When solid Ga(tBu)3 (molecular crystal, SG P21/c, 8 f.u./primitive cell, hypothetical packing from the Al analog, disordered structure modeled as ordered) is calculated with rev-vdW-DF2, the mean Ga-C bond length is 2.040 Å, the shortest intermolecular H-H contact is 2.14 Å, the shortest intermolecular C-H contact is 2.88 Å, the shortest intermolecular C-C contact is 3.56 Å and the shortest intermolecular Ga-C contact is 2.98 Å.